With MACE-MPA-0 (machine-learned potential), we obtain for Be1 Hg2 Te4 Zn1 [Pmm2, orthorhombic] a bulk modulus B0 of 41 GPa. With PBEsol, we obtain for C1 N3 Ti4 [Amm2, orthorhombic] a bulk modulus B0 of 262 GPa. Calculations on Hg1 I1 O2 Sb1 [P21/m, monoclinic] with PBEsol yield a bulk modulus B0 of 24 GPa. Calculations on SrCa2As2 [P-3m1] with LDA yield a bulk modulus B0 of 43 GPa. With MACE-MPA-0 (machine-learned potential), we obtain for Ge1 Hf4 Pb1 [I422, tetragonal] a bulk modulus B0 of 119 GPa. With PBEsol, we obtain for Ca3 N6 W2 [I4/mmm, tetragonal] a bulk modulus B0 of 150 GPa. Calculations on Mg2CdZnS4 [Cm] with PBEsol yield a bulk modulus B0 of 62 GPa. Calculations on C3 Ga2 Sc1 Zr6 [C2/m, monoclinic] with MACE-MPA-0 (machine-learned potential) yield a bulk modulus B0 of 80 GPa. With PBEsol, we obtain for Ir1 Ni1 P2 Sr1 [I-4m2, tetragonal] a bulk modulus B0 of 88 GPa. Calculations on Zn5AuCu2 [I4/mmm] with PBEsol yield a bulk modulus B0 of 129 GPa. With SevenNet-l3i5 (machine-learned potential), we obtain for Pt2CoNi [C2/m] a bulk modulus B0 of 242 GPa. Calculations on Bi2 Cd1 Hf1 O6 [R3, rhombohedral] with PBEsol yield a bulk modulus B0 of 99 GPa.